Computed values

| compound | space group | case | method | nearest-neighbour Li–C distance, charge state +1 [Å] |
|---|---|---|---|---|
| B4C | Cm | lithium interstitial (Li_i) | DD-RSH-CAM | 1.96 |